Simulation summary

C3Se8 (space group P-1) | HSE06+D3 | V/N: 25.3 Å³/atom
1T-WS$_2$ | sX-LDA | calculated bandgap energy: 0.00 eV; vs lab value: WS2 (P63/mmc): band gap 1.4 eV (indirect, bulk)
Nb3 O9 Pb2 Sn1 (space group No. 65) | MACE-MPA-0 (machine-learned potential) | V/N: 13.9 Å³/atom
Ba1 Mg2 (space group No. 15) | r2SCAN (remark: doubtful: it includes the strain energy of another functional's geometry) | heat of formation: -0.03 eV/atom; vs lab value: Ba1 Mg2 (MgZn2 type (C14), P63/mmc): formation enthalpy -6.4 kJ/mol, or -0.022 eV/atom (298 K)